amorphous In-Ga-Zn oxide (In:Ga:Zn = 2:1:2), O atom (neighbours Ga at 1.88 Å (which has 4 O), Zn at 2.07 Å (4 O), In at 2.25 Å (6 O), In at 2.37 Å (5 O); 2.31 Å from the defect) at an O vacancy (charge +2; the missing O was bonded to 2 In and 1 Zn; nearest metals In at 2.1 Å, In at 2.4 Å, Zn at 2.7 Å, Ga at 3.1 Å and Zn at 3.4 Å) / LAK on r2SCAN geometries (remark: such values missed their lab check; a learned potential made the glass) / quadrupole coupling C_Q of ¹⁷O: 2.98 MHz / field-gradient asymmetry η: 0.31
a-In2O3, O atom (bonded to 3 In; 3.30 Å from the defect) at an O vacancy holding one H (charge -1; as H on metal; the missing O was bonded to 3 In; nearest metals In at 1.4 Å, In at 1.9 Å, In at 2.3 Å, In at 3.1 Å and In at 3.8 Å) / HSE06 on r2SCAN geometries (remark: such values missed their lab check; a learned potential made the glass; metals trap two of the electrons, and in HSE06 such forms are almost never as stable as charge +1) / quadrupole coupling C_Q of ¹⁷O: 5.09 MHz
a-InGaZnO4, O atom (bonded to 3 In and 1 Zn; to 2 In and 1 Zn without the defect; 3.29 Å from the defect) at an O vacancy holding one H (charge -1; as H on metal; the missing O was bonded to 2 In and 1 Zn; nearest metals In at 1.9 Å, Zn at 2.2 Å, In at 2.2 Å, Ga at 3.3 Å and Ga at 3.6 Å) / LAK on r2SCAN geometries (remark: such values missed their lab check; a learned potential made the glass; it may ionize in a larger cell; metals trap two of the electrons, and in HSE06 such forms are almost never as stable as charge +1; includes a lasting rearrangement of the glass) / quadrupole coupling C_Q of ¹⁷O: 1.83 MHz
amorphous In-Zn oxide (In:Zn = 1:5), O atom (bonded to 1 In and 3 Zn; 3.35 Å from the defect) at an O vacancy (charge +2; the missing O was bonded to 4 Zn; nearest metals Zn at 2.1 Å, Zn at 2.5 Å, Zn at 2.6 Å, Zn at 2.7 Å and Zn at 3.7 Å) / LAK on r2SCAN geometries (remark: such values missed their lab check; a learned potential made the glass; includes a lasting rearrangement of the glass) / quadrupole coupling C_Q of ¹⁷O: -1.51 MHz